r2SCAN+SOC predicts that Hf3W3C5 (hafnium tungsten carbide) (space group Cm) has a density of states within about 0.4 eV of the Fermi level of 0.348 states/eV per atom.
DFT-LDA predicts that TiVO4 (titanium vanadium oxide) (space group Pc) has a density of states within about 0.4 eV of the Fermi level of 0.395 states/eV per atom, a spin polarisation near the Fermi level of 70.18 % and a largest spin moment on one atom of 0.712 μB.